Calculations on the reaction 2 MoOCl3(g) + 2/3 B2H6(g) → Mo(s) + MoO2Cl2(g) + 4/3 BCl3(g) + 2 H2(g) with ωB97M(2) with measured sublimation enthalpies (remark: the same calculation in ωB97M-V missed its lab check) yield an enthalpy of reaction at 298 K of -2.28 eV.